{"formula": "W/o-HfO2/W stack in short circuit ((001)-oriented Pca2_1 film, (110)-oriented metal)", "case": "10 cation planes thick, bcc W strained to fit the film, abrupt single-domain model, polarization counted from cubic fluorite, at the interface that the polarization points toward", "xc": "r2SCAN+rVV10", "remark": "not checked against measurements", "interfacial O–W contact density (O in the film, W in the electrode) [per nm²]": 8.9, "shortest contact distance between film O and electrode W atoms [angstrom]": 2.02, "average O(film)–W(electrode) contact distance [angstrom]": 2.10, "interfacial Hf–W contact density (Hf in the film, W in the electrode) [per nm²]": 30.6, "shortest contact distance between film Hf and electrode W atoms [angstrom]": 2.82, "average Hf(film)–W(electrode) contact distance [angstrom]": 3.27}